Computed values

According to r2SCAN, YAlN2 (C2/m) has an orientationally averaged effective hole mass (harmonic average) of 0.481 mₑ.